DFT results

Task: estimate the LDA result for BaSrScSbO₆ [Cm] (remark: doubtful: it includes the strain energy of another functional's geometry).
Answer: excess enthalpy over a mechanical mixture of C2/m Sr₂ScSbO₆ and C2/m Ba₂ScSbO₆ 13.49 meV atom⁻¹